Calculated properties

[r²SCAN] V3Sn (Pm-3n), (211) surface: surface energy = 1.9 J/m²
[r²SCAN] Hg4Se3S (P-4m2), (114) surface: surface energy = 0.2 J/m²
[r²SCAN] MnNi6Ge (Fm-3m), (331) surface: surface energy = 2.2 J/m²
[r²SCAN] InTh₂ (321) (I4/mcm, #140): surface energy = 1.2 J/m²